Calculated properties

Compound & Space group & Case & Theory & Result & experiment \\
\hline
Ca$_{6}$MoO$_{8}$ & #225 & - & r²SCAN & E$_{form}$ -3.01 eV atom⁻¹ & - \\
Nb36IrSi23 & Pmm2 & - & r²SCAN & bulk modulus B$_{0}$ 205 GPa & - \\
NpTaO$_{4}$ & #13 & - & r²SCAN & ρ$_{calc}$ 10.01 g/cm^3; formation energy with respect to competing phases -59 meV per atom; crystal binding energy relative to isolated atoms 7.32 eV atom⁻¹ & - \\
Pd4Au & I4/m & - & r²SCAN & site magnetic moment (max.) 0.33 μB; J$_{s}$ 0.20 T; magnitude of the spin polarization at the Fermi level 68 %; E(lowest non-FM order) − E(FM) 7 meV per magnetic atom & - \\
HfNi6Ge4 & P-6m2 & - & r²SCAN & bulk modulus B$_{0}$ 181 GPa & - \\
orthorhombic magnesium silicon nitride & #33 & - & r²SCAN+rVV10 & ρ$_{calc}$ 3.17 g/cm^3; formation energy with respect to competing phases -216 meV per atom; crystal binding energy relative to isolated atoms 5.48 eV atom⁻¹ & density 3140 kg/m³, or 3.14 g/cm³ (ceramic, 300 K) \\
LiAuGa & #194 & - & r²SCAN & magnetic moment per atom 0.00 μB/atom & - \\
Bi2Si3O9 & P63/m & neutral O vacancy, O-rich & r²SCANh & energy of formation 4.88 eV & - \\